DFT results

We ran optB86b-vdW on r²SCAN geometries on Sc migration by the vacancy mechanism in Ni2Si (space group Pnma) (on Ni's site, paired with a vacancy of Ni, axes b < a < c) (remark: not checked against measurements; activation energies built on it missed their lab check) and found that its migration energy along [100] is 1.87 eV, its upper estimate of the hopping barrier for two-dimensional migration within the (001) plane is 1.95 eV, its Em (3D), upper bound is 2.12 eV and its maximum saddle-point energy of the dopant-moving jumps, with the lowest dopant–vacancy pair as zero is 1.95 eV.
We ran DD-PBE0 on HSE06 geometries on Cr_Ga in gallium phosphide (charge -2, spin 5/2, about Td symmetry, nucleus: P with 4 Ga at 2.35 to 2.36 Å, 9.74 Å from the atom with the most spin, mean of 12 alike) (remark: the isotropic part lacks core polarization) and found that its isotropic component of the phosphorus-31 hyperfine tensor is 1.98 MHz and its anisotropic part of the ³¹P hyperfine tensor, (A∥ − a_iso)/2 is 0.10 MHz.
When the C vacancy at the interstitial-type Frank partial dislocation in carbon (space group Fd-3m, No. 227) (Burgers vector 1/3⟨111⟩, line along ⟨110⟩, fault plane (111), core structure: 5/7 ring, with every atom fourfold, one defect per 10.1 Å of line) is calculated with dielectric-dependent r²SCAN hybrid on r²SCAN geometries (remark: the same calculation in r2SCAN missed its lab check in Si), the defect–dislocation interaction energy at EF = Eg/2 above the VBM, attraction counted as positive, charge 0 at the core and -1 in bulk is 6.32 eV.
When an O atom (bonded to 4 Ga; 3.33 Å from the defect) at interstitial H (charge -1; as H on metal; nearest metals Ga at 1.6 Å, Ga at 2.8 Å, Ga at 2.9 Å, Ga at 3.0 Å and Ga at 3.2 Å) in am-Ga₂O₃ is calculated with DFT-r2SCAN (remark: such values missed their lab check; a learned potential made the glass; usually not the lowest form at this charge), the nuclear quadrupole coupling constant C_Q of ¹⁷O is 2.84 MHz and the EFG asymmetry parameter η is 0.77.